Ti4MoC5 (R-3m), +1.5% uniaxial strain along [0001] by GFN1-xTB (tight binding) -> volume per atom 10.0 Å^3/atom
Ge2SiN4 (R3m), -0.75% biaxial strain in the (0001) plane by DFT (PBE) -> volume per atom 9.5 Å^3/atom
L10 PtPd, biaxially strained by -1.5% in the (001) plane by EAM (force field) (remark: without LO-TO splitting) -> top zone-centre optical mode 196 1/cm
La<sub>2</sub>PtSiO<sub>6</sub> (R-3, No. 148) by MACE-MPA-0 (machine-learned potential) -> E<sub>form</sub> -2.57 eV atom⁻¹
WMo<sub>3</sub>S<sub>8</sub> (P-6m2, No. 187) by DFT (PBE) -> m<sub>e</sub>* 0.65 m_0
SnSi<sub>3</sub> (P-4m2, No. 115), uniaxial strain ∥ [110]: +2.25%, transverse dimensions constant by PET-OMat-S (machine-learned potential) (remark: without LO-TO splitting) -> top zone-centre optical mode 432 1/cm
MgPbZnS<sub>3</sub> (Imm2, No. 44), at 2 GPa by DFT-LDA -> calculated min. direct gap 1.563 eV
Pd<sub>2</sub>InSb (Pmn2<sub>1</sub>, No. 31) by DFT (PBEsol) -> volume per atom 19.0 Å^3/atom
RbKAu<sub>2</sub> (Fm-3m, No. 225), at 1 GPa by optB88-vdW (remark: without LO-TO splitting) -> top zone-centre optical mode 120 1/cm
vacancy-ordered double perovskite cesium hexachlorostannate, biaxially strained by -1% in the (110) plane by PET-OMAD-S (machine-learned potential) -> E<sub>strain</sub> 0.462 meV atom⁻¹, direction-averaged in-plane stress σ<sub>ip</sub> (positive for tension) -0.247 GPa
TaTiCrC (P-3m1) by PET-OMat-S (machine-learned potential) (remark: without LO-TO splitting) -> top zone-centre optical mode 651 1/cm
Bi<sub>3</sub>InN<sub>4</sub> (I4/mmm, No. 139) by PET-OMAD-S (machine-learned potential) -> volume per atom 15.5 Å^3/atom